Computed values

formula	system	functional	remark	result
a free-standing (011) film of 5 cation layers cut from polar orthorhombic (Pmn21) HfO2	indexed on a 3.4 × 5.1 × 3.8 Å cell, at +1.5% biaxial strain, bare	one-shot HSE06 on r2SCAN+rVV10 orbitals and geometries	not checked against measurements; the k-mesh can miss a band edge	ionization potential E_vac − E_VBM at the positively polarized surface 8.04 eV; ionization energy of the negative polar surface 8.04 eV; E_ea (positively polarised face) 2.12 eV; EA (negative polar face) 2.12 eV; theoretical band gap (counting any surface states) 5.92 eV
free-standing (111) slab of polar orthorhombic (Pca21) Hf0.5Zr0.5O2 with 5 cation layers	spontaneous polarization along c, Hf/Zr/Hf/Zr plane sequence, top and bottom surfaces each with 1 HF added per 45 Å²	one-shot HSE06 on r2SCAN+rVV10 orbitals and geometries	this method missed its lab check; sensitive to the arrangement of H; the k-mesh can miss a band edge	ionisation potential from the bulk valence band maximum at the positively polarised face 7.88 eV; ionisation energy from the bulk band edge (polarisation's negative face) 9.38 eV